| Crystal | Space group | Theory | Remark | Cell volume per atom [Å3/atom] |
|---|---|---|---|---|
| GdTi2Ir2 | Fmmm | SevenNet-0 (machine-learned potential) | doubtful: it relaxed to a cell whose proportions differ from the given one's by over 8% | 19 |